First-principles data

We ran transition-state theory on optB88-vdW//r2SCAN+rVV10 on the reaction O-H* + SnCl4 → O-SnCl3* + HCl on amorphous SiO2 surface with an OH density of 4.1 nm⁻² (in-plane cell area 1.45 nm², pressure of the gas 10 Pa) (remark: r2SCAN+rVV10 missed its lab check on sticking probabilities; a lower path may exist; one patch of a glass that a learned potential made; the slab has a lower form) and found that its Arrhenius activation energy of the reaction from the adsorbed state at 250 °C is 0.74 eV, its log k (base 10, k in s⁻¹) for the surface reaction from the adsorbed state at 250 °C is 4.7, its log10 of the backward rate constant (s⁻¹) at 250 °C is 10.8 and its lg of the reactive collision probability at the surface at 250 °C is -4.2.